## Ca₃HfZr₂N₆ [C2/m, No. 12], 600 K
DFT-r2SCAN results
intragranular κ_lat along the a axis (grain size 100 nm): 2.7 W m⁻¹ K⁻¹
b-axis κph within one 100 nm crystallite: 4.5 W m⁻¹ K⁻¹
κL ∥ c (within one 100 nm grain): 2.6 W m⁻¹ K⁻¹

## Ca₃Al₂O₆ [I4/mmm, No. 139], 600 K
DFT-r2SCAN results
intragranular κ_lat along the a axis (grain size 100 nm): 4.5 W m⁻¹ K⁻¹
b-axis κph within one 100 nm crystallite: 4.5 W m⁻¹ K⁻¹
κL ∥ c (within one 100 nm grain): 2.4 W m⁻¹ K⁻¹